SnGeSeTe (R3m), (11-20) surface plane, 14.9 Å thick
functional: GGA-PBE
mean NN distance: 2.743 Å
film thickness measured between the outermost atomic centers: 12.80 Å
minimum atomic pair distance r_min: 2.674 Å

Pd (Fm-3m), (001) surface plane, 9.9 Å thick
functional: GGA-PBE
work function φ: 5.1 eV
lab value: Pd (Fm-3m): work function = 5.12 eV (given as minus the chemical potential of the bulk metal)

TiSn2Si3O12 (P2)
functional: GGA-PBEsol
mixing energy relative to TiSiO4 and SnSiO4 in the P2 structure: -4.157 meV atom⁻¹

In2Al2Se3S3 (C2)
functional: PET-MAD-S 1.6 (machine-learned potential)
Voigt–Reuss–Hill shear modulus: 30.35 GPa
E_Hill: 80.88 GPa
highest zone-center phonon frequency of the computed cell: 348.5 cm^-1
mixing energy relative to InAlS3 and InAlSe3 in the R32 structure: 6.255 meV atom⁻¹
Poisson's ratio (Hill): 0.332
aggregate compressional wave velocity VP: 5.023 km/s

PdCd3 (Pm-3m), (111) surface plane, 7.2 Å thick
functional: GGA-PBEsol
mean NN distance: 2.853 Å
film thickness measured between the outermost atomic centers: 5.098 Å
minimum atomic pair distance r_min: 2.763 Å

NiAl, thin film exposing the (110) face, around 10 angstroms thick, outermost aluminum swapped out for iron
functional: WC
magnetic moment per atom: 0.7 μB per atom

InGa2N3 (P63mc), substitutional titanium on the indium site (Ti(In)), 1/6 substitution
functional: GGA-PBEsol
unit-cell parameter a: 3.279 Å
length of lattice vector c: 16.20 Å
doped-site bond distance d_avg, averaged over the 4 nearest neighbours: 1.926 Å
volume change per atom: -0.831 %

ordered Ta0.25Nb0.75N (Imm2), (100) surface plane, 7.4 Å thick
functional: BLYP
N(E) within ~0.2 eV of EF: 0.507 states/eV per atom

Fe2CoNi3 (C2)
functional: PET-OMat-S (machine-learned potential)
lowest zone-centre optic mode frequency (negative when imaginary): 134.1 cm^-1

α-cristobalite GeO2 (P41212), neutral oxygen interstitial (O(i)), 24 atoms/cell
functional: GGA-PBE
maximum host-atom displacement Δr_max: 0.842 Å

delta-Pd2Al3, neutral aluminum vacancy defect (Vac(Al)) (11-fold site), supercell of 30 atoms, under palladium-rich conditions
functional: MACE-MPA-0 (machine-learned potential)
formation enthalpy: 0.8 eV

SnGeSi10 (Cm)
functional: WC
computed energy gap between occupied and unoccupied states: 0.095 eV